First-principles data

At the DFT (PBEsol) level, MoRu6Al5(001) surface in Immm (d_slab = 19.0 Å) shows a density of electronic states g(E) within roughly 0.2 eV on either side of the Fermi level of 0.587 states/eV per atom.
At the r2SCAN meta-GGA level, Fe5Co4(110) surface in I4/mmm (d_slab = 11.9 Å) shows a density of electronic states g(E) within roughly 0.2 eV on either side of the Fermi level of 0.532 states/eV per atom, a spin polarization ratio near the Fermi energy of -55.62 % and a largest atomic spin magnetic moment of 3.065 Bohr magnetons.
According to DFT (PBEsol), tetragonal YC2 in I4/mmm has a density of electronic states g(E) within roughly 0.2 eV on either side of the Fermi level of 0.248 states/eV per atom and an average Fermi velocity of 9.517 10⁵ m/s.
At the WC level, La2Ir(10-10) surface in P-3m1 (d_slab = 14.6 Å) shows a density of electronic states g(E) within roughly 0.2 eV on either side of the Fermi level of 1.006 states/eV per atom.
According to r2SCAN meta-GGA, YCu4(001) surface in I4/mmm (d_slab = 4.4 Å) (remark: doubtful) has a density of electronic states g(E) within roughly 0.2 eV on either side of the Fermi level of 0.576 states/eV per atom.
According to HSE12, the (100) surface of MnCo4Ni4 in I4/mmm (11.1 Å film) has a density of electronic states g(E) within roughly 0.2 eV on either side of the Fermi level of 0.144 states/eV per atom, a spin polarization ratio near the Fermi energy of 36.96 % and a largest atomic spin magnetic moment of 3.941 Bohr magnetons.
According to r2SCAN+D3(BJ)-ATM, Nb3WCN3 in P3m1 has a density of electronic states g(E) within roughly 0.2 eV on either side of the Fermi level of 0.167 states/eV per atom.
According to r2SCAN meta-GGA, a (001) film of Zr2ZnC (about 9 Å thick (on the ordered crystal's own axes), with Cd for the outermost Zn) has a density of electronic states g(E) within roughly 0.2 eV on either side of the Fermi level of 0.482 states/eV per atom.
At the DFT (PBEsol) level, a (110) film of Y4RuCu3 (about 7 Å thick, with Mn for the outermost Cu) shows a density of electronic states g(E) within roughly 0.2 eV on either side of the Fermi level of 1.217 states/eV per atom, a spin polarization ratio near the Fermi energy of -37.28 % and a largest atomic spin magnetic moment of 3.760 Bohr magnetons.
According to HSE06 hybrid DFT, LiDySe2 in R-3m has a density of electronic states g(E) within roughly 0.2 eV on either side of the Fermi level of 0.675 states/eV per atom, a spin polarization ratio near the Fermi energy of -99.95 % and a largest atomic spin magnetic moment of 4.884 Bohr magnetons.
At the DFT (PBEsol) level, Au2InSn(11-20) surface in R3m (d_slab = 4.0 Å) (remark: doubtful) shows a density of electronic states g(E) within roughly 0.2 eV on either side of the Fermi level of 0.442 states/eV per atom.
According to r2SCAN meta-GGA, Mg3Ir2Ag(110) surface in P4/mmm (d_slab = 6.7 Å) has a density of electronic states g(E) within roughly 0.2 eV on either side of the Fermi level of 0.675 states/eV per atom.
According to r2SCAN+rVV10, ZrPt7Si2 in I4/mmm has a density of electronic states g(E) within roughly 0.2 eV on either side of the Fermi level of 0.209 states/eV per atom.
According to r2SCAN meta-GGA, Cd4SnS5(001) surface in I4/mmm (d_slab = 13.6 Å) has a density of electronic states g(E) within roughly 0.2 eV on either side of the Fermi level of 0.114 states/eV per atom.
According to r2SCAN meta-GGA, HfGe(001) surface in Fm-3m (d_slab = 16.1 Å) has a density of electronic states g(E) within roughly 0.2 eV on either side of the Fermi level of 0.192 states/eV per atom.
According to r2SCAN meta-GGA, Pd3Ni2 in C2/c (remark: doubtful) has a density of electronic states g(E) within roughly 0.2 eV on either side of the Fermi level of 0.889 states/eV per atom.